DFT results

Formula & Case & Theory & Remark & Result \\
\hline
isolated neutral K–Ge atom pair & lowest electronic state found & scalar-relativistic r2SCAN & - & E(HOMO) at a distance of 1.1 Å -2.94 eV; E(HOMO) at a distance of 1.2 Å -2.94 eV; E(HOMO) at a distance of 1.3 Å -2.94 eV; E(HOMO) at a distance of 1.4 Å -2.93 eV; E(HOMO) at a distance of 1.5 Å -2.91 eV; E(HOMO) at a distance of 1.6 Å -2.88 eV \\
isolated neutral Na–Pd atom pair & lowest electronic state found & scalar-relativistic r2SCAN & - & E(HOMO) at a distance of 0.2 Å -5.04 eV; E(HOMO) at a distance of 0.25 Å -4.92 eV; E(HOMO) at a distance of 0.3 Å -4.81 eV; E(HOMO) at a distance of 0.35 Å -4.67 eV; E(HOMO) at a distance of 0.4 Å -3.79 eV; E(HOMO) at a distance of 0.45 Å -4.34 eV \\
isolated neutral Cu–Hf atom pair & lowest electronic state found & scalar-relativistic r2SCAN & - & E(HOMO) at a distance of 0.35 Å -6.11 eV; E(HOMO) at a distance of 0.4 Å -6.82 eV; E(HOMO) at a distance of 0.45 Å -6.11 eV; E(HOMO) at a distance of 0.5 Å -5.04 eV; E(HOMO) at a distance of 0.6 Å -4.60 eV; E(HOMO) at a distance of 0.7 Å -3.81 eV \\
an isolated pair of neutral Ar and Ta atoms & lowest electronic state found & scalar-relativistic r2SCAN & - & E(HOMO) at a distance of 0.3 Å -4.72 eV; E(HOMO) at a distance of 0.35 Å -4.69 eV; E(HOMO) at a distance of 0.4 Å -4.19 eV; E(HOMO) at a distance of 0.45 Å -3.98 eV; E(HOMO) at a distance of 0.5 Å -4.02 eV; E(HOMO) at a distance of 0.6 Å -4.54 eV \\
isolated neutral N–Cu atom pair & lowest electronic state found & scalar-relativistic r2SCAN & - & E(HOMO) at a distance of 0.125 Å -8.16 eV; E(HOMO) at a distance of 0.15 Å -7.65 eV; E(HOMO) at a distance of 0.2 Å -7.13 eV; E(HOMO) at a distance of 0.25 Å -7.17 eV; E(HOMO) at a distance of 0.3 Å -7.32 eV; E(HOMO) at a distance of 0.35 Å -7.43 eV \\
isolated neutral Cl–Cu atom pair & lowest electronic state found & scalar-relativistic r2SCAN & - & E(HOMO) at a distance of 1.8 Å -6.14 eV \\
isolated neutral Se–Pd atom pair & lowest electronic state found & scalar-relativistic r2SCAN & the basis may hold a barely bound electron too tightly & E(HOMO) at a distance of 0.35 Å -0.31 eV \\
isolated neutral C–Hf atom pair & lowest electronic state found & scalar-relativistic r2SCAN & - & E(HOMO) at a distance of 0.2 Å -4.30 eV; E(HOMO) at a distance of 0.25 Å -5.68 eV; E(HOMO) at a distance of 0.3 Å -5.97 eV; E(HOMO) at a distance of 0.35 Å -5.17 eV; E(HOMO) at a distance of 0.4 Å -4.12 eV; E(HOMO) at a distance of 0.45 Å -3.36 eV \\
an isolated pair of neutral Li and Cr atoms & lowest electronic state found & scalar-relativistic r2SCAN & - & E(HOMO) at a distance of 0.3 Å -4.78 eV; E(HOMO) at a distance of 0.35 Å -4.84 eV; E(HOMO) at a distance of 0.4 Å -4.98 eV; E(HOMO) at a distance of 0.45 Å -5.20 eV; E(HOMO) at a distance of 0.5 Å -4.91 eV; E(HOMO) at a distance of 0.6 Å -4.55 eV \\
isolated neutral Li–Pd atom pair & lowest electronic state found & scalar-relativistic r2SCAN & - & E(HOMO) at a distance of 0.35 Å -3.46 eV; E(HOMO) at a distance of 0.4 Å -3.49 eV; E(HOMO) at a distance of 0.45 Å -3.52 eV; E(HOMO) at a distance of 0.5 Å -3.55 eV; E(HOMO) at a distance of 0.6 Å -3.62 eV; E(HOMO) at a distance of 0.7 Å -3.67 eV \\
isolated neutral Kr–La atom pair & lowest electronic state found & scalar-relativistic r2SCAN & - & E(HOMO) at a distance of 1.4 Å -2.90 eV; E(HOMO) at a distance of 1.5 Å -2.81 eV; E(HOMO) at a distance of 1.6 Å -2.44 eV; E(HOMO) at a distance of 1.8 Å -2.77 eV; E(HOMO) at a distance of 2 Å -2.74 eV; E(HOMO) at a distance of 2.2 Å -2.85 eV \\
isolated neutral F–Zn atom pair & lowest electronic state found & scalar-relativistic r2SCAN & - & E(HOMO) at a distance of 0.45 Å -3.26 eV; E(HOMO) at a distance of 0.5 Å -2.97 eV; E(HOMO) at a distance of 0.6 Å -2.56 eV; E(HOMO) at a distance of 0.7 Å -2.27 eV; E(HOMO) at a distance of 0.8 Å -1.97 eV; E(HOMO) at a distance of 0.9 Å -2.53 eV \\
isolated neutral C–Rh atom pair & lowest electronic state found & scalar-relativistic r2SCAN & - & E(HOMO) at a distance of 0.15 Å -5.10 eV; E(HOMO) at a distance of 0.2 Å -3.45 eV; E(HOMO) at a distance of 0.25 Å -3.02 eV; E(HOMO) at a distance of 0.3 Å -2.99 eV; E(HOMO) at a distance of 0.35 Å -3.17 eV; E(HOMO) at a distance of 0.4 Å -3.34 eV \\
isolated neutral In–Xe atom pair & lowest electronic state found & scalar-relativistic r2SCAN & - & E(HOMO) at a distance of 2.4 Å -2.72 eV; E(HOMO) at a distance of 2.6 Å -2.76 eV; E(HOMO) at a distance of 2.8 Å -2.80 eV; E(HOMO) at a distance of 3 Å -2.85 eV; E(HOMO) at a distance of 3.25 Å -2.91 eV; E(HOMO) at a distance of 3.5 Å -2.96 eV \\
isolated neutral Rh–Pd atom pair & lowest electronic state found & scalar-relativistic r2SCAN & - & E(HOMO) at a distance of 1.4 Å -4.26 eV; E(HOMO) at a distance of 1.5 Å -4.20 eV; E(HOMO) at a distance of 1.6 Å -4.17 eV; E(HOMO) at a distance of 1.8 Å -4.69 eV; E(HOMO) at a distance of 2 Å -4.79 eV; E(HOMO) at a distance of 2.2 Å -4.93 eV \\
isolated neutral O–Co atom pair & lowest electronic state found & scalar-relativistic r2SCAN & - & E(HOMO) at a distance of 0.4 Å -6.07 eV; E(HOMO) at a distance of 0.45 Å -5.15 eV; E(HOMO) at a distance of 0.5 Å -5.05 eV; E(HOMO) at a distance of 0.6 Å -4.97 eV; E(HOMO) at a distance of 0.7 Å -4.85 eV; E(HOMO) at a distance of 0.8 Å -4.72 eV \\